Calculated properties

Compound & Symmetry & System & Method & Remark & Result \\
\hline
α-cristobalite SiO2(101) with 4.9 single silanols per nm² & - & band of the O-H stretch of hydrogen-bonded OH bonded to Si (one mode per cell) at the reacting site after the step O-HfCl3* + H2S → O-HfCl2(SH)* + HCl (earlier: HfCl4 binds at O-H and loses Cl as HCl), 1.6 nm² cell & r²SCAN+rVV10 & such values missed their lab check in r2SCAN+rVV10; the product may have lower forms; rough for a hydrogen-bonded group & anharmonic wavenumber (Morse estimate) 3138 cm-1 \\
rhombohedral bismuth(III) telluride & - & O at an interstitial site & hybrid DFT (HSE06) & a lower state may be missing; a further charge may be stable; a charge may not be stable; this method missed its lab check & highest stable charge 0.00 e; lowest stable charge -2 e \\
amorphous As2Se3 & - & one CO2 molecule & r²SCAN+rVV10 & not checked against measurements; a learned potential made the glass; in some cells a lower path may be missing, or the top is approximate, as no saddle converged & barrier to permeation (highest point of the easiest path through the glass, relative to the free gas, median over 5 cells) 0.90 eV; barrier to permeation with zero-point energy (highest point of the easiest path through the glass, relative to the free gas, median over 5 cells) 0.92 eV; barrier to diffusion (highest point of the easiest path through the glass, relative to the lowest site, median over 5 cells) 1.14 eV; barrier to diffusion with zero-point energy (highest point of the easiest path through the glass, relative to the lowest site, median over 5 cells) 1.13 eV \\
gaseous NHF & - & name: fluorohydridonitrogen & binary-encounter-Bethe (BEB) theory on G0W0 levels//ωB97X-D3(BJ) & this method missed its lab check & peak total electron-impact ionization cross section 3.36 Å² \\
reaction O2* → 2 O* on Ru(10-15) precovered with 0.6 cymene per nm² & - & 1.69 nm² cell, cymene: p-cymene & rev-vdW-DF2 & this method missed its lab check on clean surfaces' barriers; the search may have missed a lower arrangement of the layer & reverse activation barrier from the separately adsorbed products 3.66 eV \\
aqueous-phase scission of the silicon–oxygen bond in Si(OH)2F-OSiH3 (a molecular model for SiO2) by HF & - & with 4 extra explicit water molecules and 1 M etchant, via an associative route & ωB97M-V/C-PCM//B3LYP-D4 & this method missed its lab check; in ωB97M-V/SMD it lies below a neighboring minimum, so is no barrier from that side & Gibbs energy of the third transition state relative to the separated reactants (Si-O breaks, 25 °C) 38.4 kJ/mol \\
amorphous indium gallium zinc oxide with an atomic ratio of In:Ga:Zn = 3:2:1 & - & O atom (neighbours Ga at 1.80 Å (which has 4 O), In at 2.15 Å (6 O), In at 2.22 Å (6 O); 2.6 Å from the defect) at an O vacancy (charge 0; the missing O was bonded to 1 In, 2 Ga and 1 Zn; nearest metals Ga at 1.8 Å, In at 1.8 Å, Zn at 2.5 Å, Ga at 2.5 Å and Ga at 3.5 Å), broadened by 1 eV, energy scale aligned to the experimental peak of ZnO & r²SCAN with half a core hole & such values missed their lab check; a learned potential made the glass & onset of the O K-edge absorption (where the cross-section reaches 0.25 Mb) 531.73 eV; centroid of the O K-edge absorption (over 528 to 548 eV) 538.55 eV; peak energy of the O K-edge absorption (1st of 3 peaks) 533.9 eV; peak energy of the O K-edge absorption (2nd of 3 peaks) 536.8 eV; peak energy of the O K-edge absorption (3rd of 3 peaks) 544.6 eV \\
bare monoclinic-phase HfO2 (001) substrate & - & C atom (in C3H9Si; bonded to 3 H and Si; one of 3 alike) of reacted SiMe3(NHSiMe3) (split into C3H10NSi (on Hf) and C3H9Si (on O)), coverage 0.95 × 10¹⁴ cm⁻² & r²SCAN+rVV10 & the surface is metastable, as it has a lower form; other products may be lower & shortest bond length C-H 1.09 Å; longest bond length C-H 1.10 Å; bond length C-Si 1.86 Å; height above the adsorbate-free surface's top heavy atom 2.4 Å \\
gas-phase dissociative electron attachment e⁻ + MnCp(CO)2(OH2) → MnCp(CO)2⁻ + H2O & - & - & B2GP-PLYP-D3(BJ)//ωB97X-D3(BJ) & not checked against measurements; the double hybrid and the other functionals disagree; spin-contaminated & thermochemical threshold energy at 0 K 0.27 eV \\
gaseous Ta(NH2NH)(CH3)2Cl2 & - & - & ωB97X-D3(BJ) & - & dipole moment 6.53 D \\
a free-standing (0001) film of 7 cation layers cut from wurtzite (P63mc) AlN & - & 2×2 cell, with 3 × (OH⁻ added on the positive face and H⁺ added on the negative face), doped with 1 La for Al per 33 Å² cell, dopants in the middle layers & LDA on r²SCAN+rVV10 geometries & not checked against measurements; sensitive to the arrangement of H; its sign can depend on which middle layer the dopants took & change on doping in the vacuum-level step (polarization's positive face minus polarization's negative face) -0.23 eV \\
tetragonal (P42/nmc) ZrO2 with Al on 12.5% of the cation sites and compensating vacancies on 3.12% of the O sites, with the dopants clustered on neighbouring sites & - & stress-free, Zr28Al4O62 cell & DFT (PBEsol) & the same calculation in r2SCAN+rVV10 missed its lab check; the tetragonal cell is distorted, and is tetragonal only on average & mean static permittivity (at fixed strain) 30.8; lowest principal static permittivity (at fixed strain) 21.6; middle principal static permittivity (at fixed strain) 31.7; highest principal static permittivity (at fixed strain) 39.0 \\
amorphous indium gallium zinc oxide with an atomic ratio of In:Ga:Zn = 2:1:3 & - & O atom (bonded to 2 Ga and 1 Zn; 2.60 Å from the defect) at an O vacancy holding two H (charge 0; as two H on metals; the missing O was bonded to 2 In and 2 Zn; nearest metals In at 2.2 Å, In at 2.2 Å, Zn at 2.4 Å, Zn at 3.1 Å and Zn at 3.1 Å) & DFT (r2SCAN) & not checked against measurements; a learned potential made the glass; with the core hole its sign may differ & initial-state O 1s binding-energy shift (relative to its element's mean in the defect-free film) 0.09 eV; initial-state O 1s binding-energy shift (relative to the same atom without the defect) -0.09 eV \\
rutile GeO2 & P42/mnm & Ag on Ge's site, charge -1, spin 1, about D2h symmetry, nucleus: Ge with 6 O at 1.82 to 1.93 Å, 2.91 Å from the atom with the most spin, mean of 2 alike & PBEsol on HSE06 geometries & the isotropic part lacks core polarization & isotropic ⁷³Ge hyperfine coupling a 4.21 MHz; axial ⁷³Ge hyperfine coupling b (A∥ = a + 2b) -0.13 MHz \\
bare Pt(111) & - & ordered monolayer of the sulfonic acid C10H5F17O3S (R-SO3H → RSO3* + ½ H2, R = 1H,1H,2H,2H-perfluorodecyl), 2.5 molecules per nm², 1 per cell & rev-vdW-DF2 & this kind of calculation missed its lab check; such changes were mostly too negative & change in work function on coating -0.42 eV \\
amorphous In-Ga-Zn oxide (In:Ga:Zn = 4:1:1) & - & In atom (bonded to 6 O; to 5 O without the defect; 2.95 Å from the defect) at interstitial H (charge -1; as a hydroxyl; nearest metals Zn at 2.4 Å, In at 2.6 Å, In at 2.7 Å, In at 3.0 Å and In at 3.3 Å) & HSE06 on r²SCAN geometries & such values missed their lab check, which had only other elements; a learned potential made the glass; metals trap two of the electrons, and in HSE06 such forms are almost never as stable as charge +1; includes a lasting rearrangement of the glass & quadrupole coupling C_Q of ¹¹⁵In 296 MHz \\
gallium(III) nitride & - & Zn-As pair (Zn(Ga)–As(N)), charge 0, spin 1/2, about Cs symmetry, nucleus: Ga with 4 N at 1.93 to 1.97 Å, 3.24 Å from the atom with the most spin & DD-PBE0 on HSE06 geometries & - & quadrupole coupling eQVzz/h of ⁶⁹Ga -8.22 MHz; net spin on the atom (in its Voronoi cell) -0.001 electrons \\
porous methylated silica glass (SiCOH) containing two CH3 groups per three Si (modeled by Si27C18O45H54) & - & reaction Si-O + H2S → Si-SH + H-O of one molecule with one Si-O bond, for one representative 1.62 Å Si–O bond, attacked Si coordinated by 3 O and 1 C, leaving O by 2 Si, Si–O–Si angle 141° & r²SCAN+rVV10 & this method missed its lab check on reaction energies; the glass is a bond-switching model & free energy of reaction (each gas at 1 bar, 25 °C) 1.27 eV; free energy of reaction (each gas at 1 bar, 400 °C) 1.84 eV; free energy of reaction (each gas at 1 bar, 900 °C) 2.53 eV \\
an O vacancy near the interface of HfO2 on Ge(001) & - & 0.4 Å into the amorphous HfO2 from interface 1, the upper (001) face of Ge against HfO2, total charge +2, reaction: H in the O vacancy + H on a nearby anion → the vacancy + H2 & HSE06 + transition-state theory with a kT/h prefactor & one path at one site in one model; the vacancy has moved by the end; not checked against measurements & log10 of the zero-point-corrected reverse rate per second (at 125 °C) 4.2; log10 of the zero-point-corrected reverse rate per second (at 400 °C) 8.0 \\
pristine α-Al2O3(0001) & - & band of the antisymmetric N-C stretch of CH3 bonded to N (the lower in wavenumber of 2 such; one mode per cell) at the reacting site after the step SiMe2(NMe2)2 → SiMe2(NMe2)* + NMe2*, in-plane cell area of 1.4 nm² & r²SCAN+rVV10 & not checked against measurements; other bonds also changed, which the equation doesn't show; the product may have lower forms & infrared intensity (per cell, field normal to the surface) 0.0 km/mol \\
vanadium disilicide & P6222, #180 & C40-type, sheared along [01-10] on the (0001) plane, remaining stresses relaxed to zero & DFT (r2SCAN) & - & volume change (at 21% shear strain) 1.0 %; volume change (at 22.8% shear strain) 1.2 %; volume change (at 24.5% shear strain) 1.3 % \\
gaseous BI2 & - & name: boron diiodide & binary-encounter-Bethe (BEB) theory on G0W0 levels//ωB97X-D3(BJ) & not checked against measurements & total electron-impact ionization cross section at 10 eV 0.265 Å²; total electron-impact ionization cross section at 12 eV 1.46 Å²; total electron-impact ionization cross section at 15 eV 3.97 Å²; total electron-impact ionization cross section at 20 eV 7.33 Å²; total electron-impact ionization cross section at 30 eV 11.1 Å²; total electron-impact ionization cross section at 50 eV 13.0 Å² \\
the reaction H2O* → OH* + H* on Mo(321) precovered with 7.2 Br per nm² & - & 1.11 nm² cell & harmonic transition-state theory on rev-vdW-DF2 & this method missed its lab check on clean surfaces' barriers & log10 of the forward rate constant in s⁻¹ (200 °C) 8.8; log10 of the forward rate constant in s⁻¹ (300 °C) 9.4; log10 of the forward rate constant in s⁻¹ (400 °C) 9.9; log10 of the backward rate constant in s⁻¹ (300 °C, per site at unit coverages) -1.3 \\
CrF3(01-12) at its fivefold site & - & vacancy left by removing a top Cr atom (originally bonded to 5 F) and 3 F, surface area of 1.27 nm² per cell & rev-vdW-DF2//r²SCAN+rVV10 & not checked against measurements; includes a rearrangement of the surface; its electronic state is in doubt & change in energy once the other metal atoms can change sites -1.21 eV \\
gas-phase dissociative ionization e⁻ + W(C2Me2)(CO)5 → W(C2Me2)(CO)4 + CO⁺ + 2 e⁻ & - & C2Me2: 2-butyne & B2GP-PLYP-D3(BJ)//ωB97X-D3(BJ) & not checked against measurements & thermochemical threshold energy at 0 K 14.94 eV \\
wurtzite ZnO & P63mc & Cu on Zn's site next to S on O's site, charge +1, spin 1, about Cs symmetry, nucleus: Zn with 4 O at 1.94 to 2.03 Å, 3.03 Å from the atom with the most spin & r²SCAN on HSE06 geometries & another electronic state than HSE06's & quadrupole coupling eQVzz/h of ⁶⁷Zn 14.0 MHz; net spin on the atom (in its Voronoi cell) 0.006 electrons \\
a-InZnO (In:Zn = 5:1) & - & O atom (neighbours In at 2.05 Å (which has 5 O), In at 2.06 Å (5 O), In at 2.13 Å (6 O)), defect-free quenched configuration #3, spectral broadening 1 eV, measured ZnO peak used as the energy calibration standard & r²SCAN with a full core hole & such values missed their lab check; a learned potential made the glass & onset of the O K-edge absorption (where the cross-section reaches 0.25 Mb) 531.01 eV; centroid of the O K-edge absorption (over 528 to 548 eV) 538.64 eV; peak energy of the O K-edge absorption (1st of 3 peaks) 533.1 eV; peak energy of the O K-edge absorption (2nd of 3 peaks) 535.2 eV; peak energy of the O K-edge absorption (3rd of 3 peaks) 545.8 eV \\
short-circuited Ru(0001)/ZrO2(111)/Ru(0001) capacitor with a polar Pca2_1 film & - & 6 cation planes thick, hcp Ru strained to fit the film, abrupt single-domain model, polarization counted from cubic fluorite, with 1/2 O removed and 1/2 N added for each outermost cation at its top interface, polarized away from the top interface & TASK on r²SCAN+rVV10 geometries & the same calculation in HSE06 missed its lab check & electron barrier (interface that the polarization points away from) 1.84 eV; electron barrier (interface that the polarization points toward) 2.21 eV; hole barrier (interface that the polarization points away from) 3.25 eV; hole barrier (interface that the polarization points toward) 2.88 eV \\
C at the Ir(111)/TiN(111) coincidence interface with N-terminated TiN & - & interfacial solute density of one atom per 1.02 nm², 16:13 surface cells in coincidence at 13.9°, TiN side strained by 0.8% and 0.8% & DFT (r2SCAN) & not checked against measurements; an idealized interface, with no sites tried inside the TiN & segregation energy from an interstitial site in bulk Ir (negative if bound) (most stable site) -2.02 eV \\
zirconium orthosilicate & I41/amd, #141 & H-vacancy pair (H(i)–V(Zr)), charge -3, atom: Zr with 8 O at 1.98 to 2.44 Å, 3.5 Å from the defect & r²SCAN ΔSCF & such values missed their lab check, which had only other elements & core-level Zr 3d binding-energy shift (relative to the perfect crystal) -1.18 eV; initial-state part of the Zr 3d shift (relative to the perfect crystal) -1.25 eV; final-state (screening) part of the Zr 3d shift (relative to the perfect crystal) 0.07 eV \\
GaMe3 adsorbed on β-Si3N4(10-10) with 4.5 NH2 and 4.5 NH per nm² & - & intact molecule, surface coverage 0.76 nm^-2 & r²SCAN+rVV10 & - & deformation energy of the surface 0.33 eV; deformation energy of the adsorbate 0.43 eV; interaction energy of the deformed adsorbate and surface -1.97 eV; nonlocal dispersion term of the adsorption energy -0.37 eV \\
the reaction Zr(MeCp)* → Zr(cyclo[C(CH2)CHCHCHCH])* + H* on Al-terminated D023-ZrAl3(110) & - & - & harmonic transition-state theory on r²SCAN+rVV10//rev-vdW-DF2 & the same calculation in rev-vdW-DF2 missed its lab check on barriers; the barrier may be too low, as DFT didn't follow the whole path & log10 of the forward rate constant in s⁻¹ (200 °C) 3.0; log10 of the forward rate constant in s⁻¹ (300 °C) 4.6; log10 of the forward rate constant in s⁻¹ (400 °C) 5.7; log10 of the backward rate constant in s⁻¹ (300 °C, per site at unit coverages) 6.5 \\